Calculated properties

formula & space group & system & method & remark & result \\
\hline
rhombohedral LaGdO$_{2}$ & R$\bar{3}$m & Gd-155 Mossbauer data & r2SCAN & - & Gd isomer shift relative to the SmPd$_{3}$ source 0.60 mm/s; electric quadrupole interaction parameter eQV_zz for gadolinium 3.89 mm/s; electric field gradient V$_{zz}$ at Gd 8.84 ×10²¹ V/m²; EFG asymmetry (Gd) 0.02 \\
RbCu2Sc3Te6 & C2/m & - & r2SCAN+rVV10 shifted to the HSE06 gap & - & static refractive index n(0) 3.16; high-frequency dielectric constant 9.97; index of refraction n for 589 nm light 3.85; optical anisotropy Δn in the long-wavelength limit 0.164; birefringence at 589 nm 0.770; direct absorption onset at α = 1 μm⁻¹ 1.14 eV \\
orthorhombic FrCuPuS$_{3}$ & Cmcm & - & r2SCAN+rVV10 & - & first-neighbor distance r(Cu–S) 2.29 Å; first-neighbor distance r(Pu–S) 2.69 Å; first-neighbor distance r(Fr–S) 3.55 Å \\
monoclinic Cs$_{5}$Tc$_{2}$N$_{6}$ & C2/c & - & r2SCAN+rVV10 & - & heat of formation -0.39 eV atom⁻¹ \\
rhombohedral SrCa$_{2}$Mg$_{2}$Ga$_{2}$ & R$\bar{3}$m & - & r2SCAN & - & mean Bader charge on strontium atoms 1.32 e; mean Bader charge on calcium atoms 1.24 e; mean Bader charge on magnesium atoms 1.11 e; mean Bader charge on gallium atoms -3.00 e \\
monoclinic V$_{4}$O$_{9}$ & C2/m & - & r2SCAN+U shifted to the HSE06 gap & - & computed optical absorption onset relative to E$_{g}$ 0.28 eV; direct absorption onset at α = 10 μm⁻¹ 3.10 eV; 589 nm absorption coefficient due to k-conserving transitions 0.00 per μm; ideal PCE at 0.5 μm absorber thickness (direct transitions only) 9.2 % \\
orthorhombic Ca$_{2}$CmO$_{4}$ & Pbam & - & HSE06 & - & computed minimum vertical gap between the valence and conduction bands 1.90 eV; computed energy gap including spin-orbit interaction 1.88 eV \\
monoclinic Y$_{6}$As$_{3}$P$_{2}$Se & C2/m & - & r2SCAN & - & average Bader volume of Y 15.4 Å3; average Bader volume of As 33.1 Å3; average Bader volume of P 31.8 Å3; average Bader volume of Se 31.8 Å3 \\
monoclinic Tm$_{3}$U$_{2}$O$_{10}$ & C2/m & - & r2SCAN+U shifted to the HSE06 gap & - & direct absorption onset at α = 10 μm⁻¹ 1.76 eV; ideal PCE at 0.5 μm absorber thickness (direct transitions only) 22.0 % \\
YMg2Cu4 & I4/mmm & - & r2SCAN & - & elastic modulus c$_{11}$ 145 GPa; elastic modulus c$_{12}$ 76.0 GPa; elastic modulus c$_{13}$ 45.2 GPa; elastic modulus c$_{33}$ 129 GPa; elastic modulus c$_{44}$ 15.0 GPa; elastic modulus c$_{66}$ 37.9 GPa \\
orthorhombic BaRh$_{3}$Si$_{6}$ & Cmcm & - & r2SCAN & - & unscreened plasma frequency 2.56 eV; rms electron group velocity at E$_{F}$ 3.79 ×10⁵ m/s; bulk resistivity × electron mean free path 33.0 ×10⁻¹⁶ Ω m²; minimum plasma energy ħω_p 1.32 eV; largest principal plasma frequency 3.61 eV; figure of merit ρλ along the optimal transport axis 17.2 ×10⁻¹⁶ Ω m² \\
full-Heusler Pd$_{2}$HfIn & - & - & r2SCAN & - & per-atom electron population of the occupied Pd(4d) states 9.2; barycentre of the filled part of the Pd 4d band referenced to the Fermi energy -3.70 eV; per-atom electron population of the occupied Hf(5d) states 2.8; barycentre of the filled part of the Hf 5d band referenced to the Fermi energy -2.94 eV; per-atom electron population of the occupied In(5s) states 1.1; barycentre of the filled part of the In 5s band referenced to the Fermi energy -6.58 eV \\
C6H18N8O6S2 & P-1 & - & r2SCAN+rVV10 & - & energy above the ground-state hull 60 meV per atom; cohesive energy per atom 4.29 eV atom⁻¹; ρ 1.70 g cm⁻³ \\
tetragonal LiEu$_{2}$Pd$_{4}$Si$_{3}$ & P$\bar{4}$m2 & - & r2SCAN & - & unscreened plasma frequency 3.22 eV; rms electron group velocity at E$_{F}$ 3.15 ×10⁵ m/s; bulk resistivity × electron mean free path 16.1 ×10⁻¹⁶ Ω m²; minimum plasma energy ħω_p 2.47 eV; largest principal plasma frequency 3.54 eV; figure of merit ρλ along the optimal transport axis 13.4 ×10⁻¹⁶ Ω m² \\
tetragonal TiPdCuAu & I$\bar{4}$m2 & - & r2SCAN & - & average Bader volume of Ti 9.7 Å3; average Bader volume of Pd 17.3 Å3; average Bader volume of Cu 12.4 Å3; average Bader volume of Au 19.7 Å3 \\
monoclinic YMg$_{3}$In$_{2}$ & C2/m & - & r2SCAN & - & shear modulus G 29.3 GPa; E 73.5 GPa; Poisson's ratio 0.25; ρ 4.51 g cm⁻³; bulk modulus (K) 48.8 GPa; A^U 0.31 \\
Mg3Ni2Pd & P4/mmm & - & r2SCAN & metallic, and in good metals electrons carry most of the heat & B/G 2.09; v$_{l}$ 5.32 km s⁻¹; shear wave velocity 2.88 km s⁻¹; Debye sound velocity v$_{D}$ 3.21 km s⁻¹; Debye temperature 393 K; minimum lattice thermal conductivity κ$_{min}$ 1.0 W/m·K \\
monoclinic BaMg$_{3}$Ga & P2$_{1}$/m & - & r2SCAN & - & B$_{0}$ 28 GPa \\
NiSbSe4 & P2/m & - & r2SCAN+rVV10 & - & Ni 3d contribution to N(E$_{F}$) in states per eV per Ni atom 0.49; Sb 5s contribution to N(E$_{F}$) in states per eV per Sb atom 0.13; Sb 5p contribution to N(E$_{F}$) in states per eV per Sb atom 0.044; Se 4p contribution to N(E$_{F}$) in states per eV per Se atom 0.30 \\
TlNiPdF5 & Imma & - & r2SCAN+U & - & first-neighbor distance r(Pd–F) 1.97 Å; first-neighbor distance r(Ni–F) 2.00 Å; first-neighbor distance r(Tl–F) 2.80 Å \\
rhombohedral Y$_{3}$MgCu$_{4}$ & R$\bar{3}$m & - & r2SCAN & - & imaginary part of the interband dielectric function at 3 eV 7.3; imaginary part of the interband dielectric function at 5 eV 7.1 \\
trigonal (H$_{3}$O)$_{2}$HfF$_{6}$ & P$\bar{3}$m1 & - & r2SCAN+SOC & - & r2SCAN-calculated gap including spin-orbit effects 8.11 eV \\
monoclinic Zr$_{2}$Pd$_{2}$Ga$_{3}$ & C2/m & - & r2SCAN & - & per-atom electron population of the occupied Zr(4d) states 2.9; barycentre of the filled part of the Zr 4d band referenced to the Fermi energy -2.12 eV; per-atom electron population of the occupied Pd(4d) states 9.2; barycentre of the filled part of the Pd 4d band referenced to the Fermi energy -3.99 eV; per-atom electron population of the occupied Ga(4s) states 1.0; barycentre of the filled part of the Ga 4s band referenced to the Fermi energy -7.24 eV \\
tetragonal Zr$_{2}$MnPd & P4/mmm & - & r2SCAN & - & heat of formation -0.35 eV atom⁻¹ \\